Calculated properties

The reaction Hf(py)* + pyridine(g) → Hf(py)2* (py = pyridine) at a top Hf atom (originally bonded to 6 F) on amorphous HfF4 (simulation cell with a 1.39 nm² cross-section parallel to the surface) was studied in RPBE//r²SCAN+rVV10 (remark: not checked against measurements; a state may be metastable; one site of one small amorphous model), where its energy of reaction for ligand uptake equals 0.22 eV.